NbIrCuAl (F-43m); DFT-PBEsol; G_VRH: 33.14 GPa; E_VRH: 94.56 GPa; C11: 222.4 GPa; C12: 211.2 GPa; C44: 85.52 GPa; Hill-averaged Poisson ratio: 0.427
AgPd5Sn3 (P6_3/mcm, no. 193); MACE-MPA-0 (machine-learned potential); G_VRH: 24.88 GPa; E_VRH: 69.55 GPa; C11: 169.4 GPa; C12: 113.8 GPa; C13: 74.57 GPa; C33: 161.3 GPa
Au4SiO4 (P42/n); DFT-PBEsol; G_VRH: 11.24 GPa; E_VRH: 32.23 GPa; C11: 95.62 GPa; C12: 72.91 GPa; C13: 97.85 GPa; C33: 123.1 GPa
In2Pd8Zn (C2/m, no. 12); PET-OMat-S (machine-learned potential); G_VRH: 39.25 GPa; E_VRH: 107.5 GPa; Hill-averaged Poisson ratio: 0.369; polycrystalline P-wave velocity: 4.197 km s⁻¹; v_t (polycrystal): 1.913 km s⁻¹; elastic Debye temperature θ_D: 254.1 K
Hg8SeS3Te4 (C2); MACE-MPA-0 (machine-learned potential); G_VRH: 13.14 GPa; E_VRH: 35.19 GPa; highest Γ-point phonon frequency of the simulation cell: 214.5 cm⁻¹; mixing enthalpy with respect to I-42d Hg2SeTe and I-42d Hg2STe: -0.246 meV per atom; Hill-averaged Poisson ratio: 0.339; polycrystalline P-wave velocity: 2.716 km s⁻¹
Co2Cu3Al2 (R3m); EAM (force field); G_VRH: 30.29 GPa; E_VRH: 81.14 GPa; C11: 131.6 GPa; C12: 60.96 GPa; C13: 50.01 GPa; C33: 177.2 GPa
As3Ga6N2Sb (Pmm2, no. 25); PET-OMat-S (machine-learned potential); G_VRH: 43.47 GPa; E_VRH: 108.5 GPa; highest Γ-point phonon frequency of the simulation cell: 553.1 cm⁻¹; Hill-averaged Poisson ratio: 0.248; polycrystalline P-wave velocity: 4.846 km s⁻¹; v_t (polycrystal): 2.804 km s⁻¹
O12Pb4TiZr3 (Cm, no. 8); Hartree-Fock; G_VRH: 67.00 GPa; E_VRH: 171.0 GPa; Hill-averaged Poisson ratio: 0.276
CFe2V (Pna2_1, no. 33); SevenNet-0 (machine-learned potential); G_VRH: 65.23 GPa; E_VRH: 175.7 GPa; highest Γ-point phonon frequency of the simulation cell: 541.1 cm⁻¹; mixing enthalpy with respect to Pnma V3C and Pnma Fe3C: -57.78 meV per atom; Hill-averaged Poisson ratio: 0.346; polycrystalline P-wave velocity: 6.179 km s⁻¹
Cd2SSe5Te2Zn6 (Cm, no. 8); PET-OMat-S (machine-learned potential); G_VRH: 22.05 GPa; E_VRH: 57.58 GPa; highest Γ-point phonon frequency of the simulation cell: 256.7 cm⁻¹; mixing enthalpy with respect to Imm2 CdZn3Se3Te and Imm2 CdZn3S3Te: 1.287 meV per atom; Hill-averaged Poisson ratio: 0.306; polycrystalline P-wave velocity: 3.910 km s⁻¹
CdSnSb2 (I-42d); WC; G_VRH: 17.56 GPa; E_VRH: 46.31 GPa; C11: 57.89 GPa; C12: 35.75 GPa; C13: 34.51 GPa; C33: 57.68 GPa
Ca3SnSe4 (Pm-3m); DFT-PBEsol; G_VRH: 31.39 GPa; E_VRH: 78.79 GPa; highest Γ-point phonon frequency of the simulation cell: 191.3 cm⁻¹; Hill-averaged Poisson ratio: 0.255; polycrystalline P-wave velocity: 4.612 km s⁻¹; v_t (polycrystal): 2.645 km s⁻¹
Hf2NiTi (P4/mmm, no. 123); PET-OMat-S (machine-learned potential); G_VRH: 41.01 GPa; E_VRH: 110.5 GPa; C11: 179.8 GPa; C12: 77.89 GPa; C13: 108.7 GPa; C33: 136.4 GPa
AgAl2Co (I-4m2, no. 119); EAM (force field) (remark: doubtful: it relaxed to a cell whose proportions differ from the given one's by over 8%); G_VRH: 44.91 GPa; E_VRH: 120.6 GPa; C11: 168.4 GPa; C12: 109.3 GPa; C13: 108.1 GPa; C33: 164.6 GPa
Cu2GeSe2Te (Imm2); MACE-MPA-0 (machine-learned potential); G_VRH: 20.20 GPa; E_VRH: 53.53 GPa; Hill-averaged Poisson ratio: 0.325; polycrystalline P-wave velocity: 3.730 km s⁻¹; v_t (polycrystal): 1.900 km s⁻¹; elastic Debye temperature θ_D: 219.8 K
Ag4RuY5 (P4/mmm, no. 123); MACE-MPA-0 (machine-learned potential); G_VRH: 32.03 GPa; E_VRH: 83.27 GPa; C11: 112.0 GPa; C12: 47.00 GPa; C13: 52.50 GPa; C33: 96.23 GPa